Computed values

trigonal Mo2Sb3Se4 (space group P3), nonmagnetic calculation by r2SCAN+rVV10 → computed bandgap energy 0.18 eV
inverse perovskite Sc3InC by PBE → cell volume per atom 18.9 Å^3/atom
GdO4H5 (space group Pmn21) by the learned potential PET-OMATPES, at its own relaxed structure and not DFT's → volume after relaxation with a machine-learning potential only 8.03 Å^3/atom, formation energy from geometry optimization with a machine learning interatomic potential alone -1.737 eV/atom, energy above the convex hull after relaxation with a machine-learned potential alone 13 meV per atom
tetragonal La2HgSb4 (space group P-4m2) by r2SCAN → bulk modulus B_0 57 GPa